* CsK2CoH6 (space group No. 148): r2SCAN field gradient Vzz (H) 1.15 ×10²¹ V/m², field gradient's asymmetry (H) 0.03, quadrupole coupling size (H) 0.079 MHz, highest NQR line (H) 0.060 MHz